DFT results

Task: estimate the optB86b-vdW on r2SCAN geometries result for the Fe_Si defect in TiSi2 (titanium disilicide) [Fddd] (remark: not checked against measurements).
Answer: Fe impurity formation energy, referenced to bulk Fe and bulk Si 1.48 eV

Q: What does RPBE on rescaled r2SCAN geometries give for C trapped at a vacancy of Ni in NiAl [Pm-3m] (C next to 1 Ni and 4 Al, including the vacancy's formation, C taken from diamond, removed Ni referred to the pure element) (remark: not checked against measurements)?
A: The heat of solution without zero-point correction is 3.53 eV.

Task: estimate the DFT-r2SCAN result for one Cl atom captured by the Ta monovacancy in TaC (tantalum carbide) [Fm-3m] (Cl next to 5 Ta and 9 C, host C displaced off the lattice sites, including the vacancy's formation, Cl taken from Cl2 gas, removed Ta referred to the pure element) (remark: not checked against measurements).
Answer: heat of solution without zero-point correction 7.06 eV and ZPE-corrected solution energy 7.10 eV

Task: estimate the RPBE on rescaled r2SCAN geometries result for one H atom captured by the Ta monovacancy in TaB2 (tantalum diboride) [P6/mmm] (H coordination: 1 B, incl. E_f(V_Ta) vs. elemental Ta, H source: H2 gas) (remark: not checked against measurements; the real crystal is probably full of vacancies, unlike this ideal one).
Answer: heat of solution without zero-point correction 1.71 eV and E_sol incl. r2SCAN ZPE 1.77 eV

Q: What does PBE0-D3(BJ) on r2SCAN+rVV10 geometries give for one CH4 molecule in OSG network (SiCOH) of composition Si22C22O33H66 with as many CH3 groups as silicon atoms (most stable site in a single supercell, center 2.07 Å from the nearest unperturbed host atom, shortest guest–host distance d(H–H) = 2.50 Å) (remark: not checked against measurements; the glass is a bond-switching model)?
A: The incorporation energy relative to the isolated gas species (negative if bound) is -0.25 eV.

Task: estimate the DFT-r2SCAN result for Mo_i in a-SiN:H ([H] = 20 at.%) (q = +1 e, Fermi level in mid-gap, arithmetic mean over the global-minimum sites of the cells) (remark: not checked against measurements; the glass is a bond-switching model).
Answer: heat of solution relative to bulk Mo 2.89 eV and solution energy with a gas-phase Mo atom as reference -2.72 eV

Q: What does RPBE on rescaled r2SCAN geometries give for the C–vacancy complex in W (tungsten) [Im-3m] (C coordination: 5 W, vacancy E_f included, reference state: C (diamond)) (remark: not checked against measurements)?
A: The heat of solution without zero-point correction is 3.11 eV.

Q: What does DFT-r2SCAN give for one F atom captured by the Ti monovacancy in TiN (titanium nitride) [Fm-3m] (F coordinated by 3 Ti and 4 N, vacancy formation energy included, F from HF releasing H2, removed Ti referenced to elemental Ti) (remark: not checked against measurements)?
A: The heat of solution without zero-point correction is 6.27 eV and the ZPE-corrected solution energy is 6.23 eV.

Q: What does rev-vdW-DF2 on r2SCAN+rVV10 geometries give for one Ar atom in amorphous Al3O3N (at one cell's lowest site, centred 1.54 Å from the nearest atom of the undisturbed glass, closest contact Ar to O 2.74 Å) (remark: not checked against measurements; a learned potential made the glass; bonds of the glass change)?
A: The incorporation energy relative to the isolated gas species (negative if bound) is 1.63 eV.

Q: What does PBEsol on r2SCAN geometries give for the Ru_i defect in HfN (hafnium nitride) [Fm-3m] (remark: not checked against measurements; it pushes an atom of N off its site)?
A: The heat of solution of Ru from bulk ruthenium is 9.52 eV.

Q: What does r2SCAN+rVV10 on r2SCAN geometries give for an extra Ir atom in hydrogenated amorphous silicon nitride (SiN:H) with 20% H (charge 0, mean over cells' lowest sites) (remark: not checked against measurements; the glass is a bond-switching model)?
A: The heat of solution relative to bulk Ir is 1.59 eV and the solution energy with a gas-phase Ir atom as reference is -5.98 eV.

Task: estimate the DD-PBE0 on r2SCAN geometries result for an extra potassium atom in amorphous SiO2 with an OH content of one group per six Si atoms (q = +1 e, Fermi level in mid-gap, arithmetic mean over the global-minimum sites of the cells) (remark: not checked against measurements; the glass is a bond-switching model).
Answer: solution energy with a gas-phase K atom as reference -4.10 eV

Task: estimate the rev-vdW-DF2 on r2SCAN+rVV10 geometries result for one Cl2 molecule in organosilicate glass (SiCOH) with one methyl group to three Si (modelled as Si30C10O55H30) (at one cell's lowest site, centred 2.81 Å from the nearest atom of the undisturbed glass, closest contact Cl to H 2.78 Å) (remark: not checked against measurements; the glass is a bond-switching model).
Answer: incorporation energy relative to the isolated gas species (negative if bound) -0.58 eV

Task: estimate the PBEsol on rescaled r2SCAN geometries result for one O atom captured by the Co monovacancy in CoSi (cobalt monosilicide) [P2_13] (O with 2 Si and 1 Co neighbors, incl. vacancy formation, μ_O from H2O with H2 released, μ_Co from pure Co) (remark: not checked against measurements).
Answer: heat of solution without zero-point correction 3.69 eV and E_sol incl. r2SCAN ZPE 3.48 eV

Q: What does r2SCAN on r2SCAN+rVV10 geometries give for one He atom in amorphous SiO2 of low density (at one cell's lowest site, centred 3.17 Å from the nearest atom of the undisturbed glass, closest contact He to O 3.17 Å) (remark: not checked against measurements; the glass is a bond-switching model)?
A: The incorporation energy relative to the isolated gas species (negative if bound) is -0.01 eV.

Q: What does r2SCAN on r2SCAN+rVV10 geometries give for one Xe atom in BPSG (Si28B6P4O75 model, Si:B:P = 14:3:2) (site of lowest insertion energy in one supercell, nearest atom of the unperturbed glass 2.86 Å from its center, tightest contact Xe–O 3.22 Å) (remark: not checked against measurements; the glass is a bond-switching model)?
A: The incorporation energy relative to the isolated gas species (negative if bound) is 0.37 eV.

Q: What does DFT-r2SCAN give for the Ti_Al defect in RuAl (ruthenium aluminide) [Pm-3m] (remark: not checked against measurements)?
A: The Ti impurity formation energy, referenced to bulk Ti and bulk Al is -0.66 eV.

Q: What does PBEsol on r2SCAN geometries give for interstitial W in Mo2C [Pbcn] (remark: not checked against measurements; it pushes an atom of Mo off its site)?
A: The heat of solution of W from bulk tungsten is 6.01 eV.

Task: estimate the r2SCAN+rVV10 on r2SCAN geometries result for Rh_i in a-SiN:H ([H] = 20 at.%) (q = +1 e, Fermi level in mid-gap, arithmetic mean over the global-minimum sites of the cells) (remark: not checked against measurements; the glass is a bond-switching model; the glass settled further in some cells).
Answer: heat of solution relative to bulk Rh 1.78 eV and solution energy with a gas-phase Rh atom as reference -4.00 eV

Q: What does RPBE on r2SCAN geometries give for the Fe_Cu defect in CuAl2 (copper dialuminide) [I4/mcm] (remark: not checked against measurements)?
A: The Fe impurity formation energy, referenced to bulk Fe and bulk Cu is -0.14 eV.

Task: estimate the DFT-r2SCAN result for Pd on Al's site in TiAl3 [I4/mmm] (the lowest of the inequivalent sites) (remark: not checked against measurements).
Answer: Pd impurity formation energy, referenced to bulk Pd and bulk Al -0.12 eV

Q: What does rev-vdW-DF2 on r2SCAN+rVV10 geometries give for one CH4 molecule in hydrogenated amorphous silicon carbide (SiC:H) with 42% H (modelled as Si40C44H60) (at one cell's lowest site, centred 2.69 Å from the nearest atom of the undisturbed glass, closest contact H to H 2.19 Å) (remark: not checked against measurements; the glass is a bond-switching model)?
A: The incorporation energy relative to the isolated gas species (negative if bound) is -0.39 eV.

Task: estimate the RPBE on r2SCAN geometries result for an Li atom inserted into amorphous Ta50Si20N30 (inserted into the largest voids, then relaxed, average over sites) (remark: not checked against measurements; a learned potential made the glass).
Answer: heat of solution relative to bulk Li 0.03 eV

Task: estimate the PBEsol on r2SCAN geometries result for an W atom inserted into amorphous NbN (inserted into the largest voids, then relaxed, average over sites) (remark: not checked against measurements; a learned potential made the glass; the glass settled further at some sites).
Answer: heat of solution relative to bulk W 0.92 eV

Task: estimate the PBEsol on rescaled r2SCAN geometries result for one N atom captured by the Al monovacancy in AuAl2 (purple plague) [Fm-3m] (N with 4 Al neighbors, one Au vacates its site to form the antisite Au_Al, incl. vacancy formation, μ_N from the NH3/H2 couple, μ_Al from pure Al) (remark: not checked against measurements).
Answer: heat of solution without zero-point correction 2.98 eV and E_sol incl. r2SCAN ZPE 2.56 eV

Q: What does PBE0-D3(BJ) on r2SCAN+rVV10 geometries give for one He atom in amorphous Si-O-C network in which 9% of the atoms are C and none are H (model stoichiometry Si42C10O64) (at one cell's lowest site, centred 2.97 Å from the nearest atom of the undisturbed glass, closest contacts He to O 2.98 Å and He to O 2.98 Å) (remark: not checked against measurements; the glass is a bond-switching model)?
A: The incorporation energy relative to the isolated gas species (negative if bound) is -0.05 eV.

Q: What does HSE06 on r2SCAN geometries give for a-SiO2 of ordinary density, built by bond switching, containing one interstitial Zn atom (in the 0 charge state, mean over the most stable site of each cell) (remark: not checked against measurements; the glass is a bond-switching model)?
A: The solution energy with a gas-phase Zn atom as reference is 0.10 eV.

Q: What does DFT-r2SCAN give for an Mo atom inserted into amorphous WN (inserted into the largest voids, then relaxed, average over sites) (remark: not checked against measurements; a learned potential made the glass)?
A: The heat of solution relative to bulk Mo is -0.03 eV.

Q: What does DD-PBE0 on r2SCAN geometries give for an Ge atom inserted into amorphous Si3N4 (in the 0 charge state, mean over the most stable site of each cell) (remark: not checked against measurements; a learned potential made the glass; the guest binds to a flaw of the glass in some cells)?
A: The solution energy with a gas-phase Ge atom as reference is -1.75 eV.

Q: What does rev-vdW-DF2 on r2SCAN+rVV10 geometries give for one Cl2 molecule in a-C:H with a hydrogen content of 36 at.% (simulation cell C96H54) (site of lowest insertion energy in one supercell, nearest atom of the unperturbed glass 1.5 Å from its center, tightest contact Cl–H 2.18 Å) (remark: not checked against measurements; the glass is a bond-switching model; for the intact gas, which may also react with the glass)?
A: The incorporation energy relative to the isolated gas species (negative if bound) is 1.60 eV.

Task: estimate the HSE06 on r2SCAN geometries result for an Ag atom inserted into amorphous SiO2 (q = -1 e, Fermi level in mid-gap, arithmetic mean over the global-minimum sites of the cells) (remark: not checked against measurements; a learned potential made the glass).
Answer: solution energy with a gas-phase Ag atom as reference 2.49 eV

Q: What does PBEsol on r2SCAN geometries give for an extra Tl atom in amorphous InGaZnO4 (charge +1, Fermi level at mid-gap, mean over cells' lowest sites) (remark: not checked against measurements; a learned potential made the glass; charge or spin leaves the guest in some cells; this method may prefer other sites)?
A: The heat of solution relative to bulk Tl is -1.28 eV and the solution energy with a gas-phase Tl atom as reference is -3.66 eV.